compound; symmetry; functional; result
hexagonal Hg3 Sr1; P6₃/mmc; GGA-PBEsol; "ωln 3.1 meV; London penetration depth λL in the clean limit 54 nm; coherence length ξ of the defect-free superconductor 193 nm; spread of SC gap Δ(k) over the FS 31 %; λ × mean-squared phonon energy 31 meV²"
cubic Lu1 Ta1 W4; F4̄3m; GGA-PBEsol; "ωln 16.5 meV; λ × mean-squared phonon energy 65 meV²"
ZrTiTlC; P-3m1; GGA-PBEsol; "ωln 23.8 meV; λ × mean-squared phonon energy 185 meV²"
cubic In1 Ir1 Li2; F4̄3m; GGA-PBEsol; "ωln 11.5 meV; λ × mean-squared phonon energy 120 meV²"
Zr2Te; P4/nmm; GGA-PBEsol; "ωln 14.3 meV; λ × mean-squared phonon energy 58 meV²"
TiBe5; P6/mmm; GGA-PBEsol; "ωln 35.0 meV; London penetration depth λL in the clean limit 70 nm; coherence length ξ of the defect-free superconductor 2221 nm; λ × mean-squared phonon energy 736 meV²"
cubic Au1 Be2 Cu1; Fm3̄m; GGA-PBEsol; "ωln 17.0 meV; London penetration depth λL in the clean limit 26 nm; coherence length ξ of the defect-free superconductor 1281 nm; λ × mean-squared phonon energy 418 meV²"
HP-LaPdSn; -; GGA-PBEsol; "ωln 10.7 meV; λ × mean-squared phonon energy 23 meV²"
cubic Ag6 Na1 Pd1; Fm3̄m; GGA-PBEsol; "ωln 11.7 meV; λ × mean-squared phonon energy 21 meV²"
cubic As1 Hf1; Fm3̄m; GGA-PBEsol; "ωln 8.7 meV; London penetration depth λL in the clean limit 42 nm; coherence length ξ of the defect-free superconductor 109 nm; spread of SC gap Δ(k) over the FS 62 %; λ × mean-squared phonon energy 126 meV²"
hexagonal Ca1 Cd2; P6₃/mmc; GGA-PBEsol; "ωln 10.7 meV; λ × mean-squared phonon energy 45 meV²"
rhombohedral GeP₃ (germanium triphosphide); R3̄m; GGA-PBEsol; "ωln 20.5 meV; London penetration depth λL in the clean limit 56 nm; coherence length ξ of the defect-free superconductor 2029 nm; λ × mean-squared phonon energy 291 meV²"
tetragonal Be2 Rh1; I4/mmm; GGA-PBEsol; "ωln 29.2 meV; London penetration depth λL in the clean limit 37 nm; coherence length ξ of the defect-free superconductor 5450 nm; λ × mean-squared phonon energy 578 meV²"
hexagonal C1 Sc2 Tl1; P6₃/mmc; GGA-PBEsol; "ωln 11.7 meV; λ × mean-squared phonon energy 125 meV²"
tetragonal As1 Cu1 Hf1 Si1; P4/nmm; GGA-PBEsol; "ωln 22.3 meV; λ × mean-squared phonon energy 145 meV²"
Mg2PtSi; P63/mmc; GGA-PBEsol; "ωln 17.2 meV; λ × mean-squared phonon energy 150 meV²"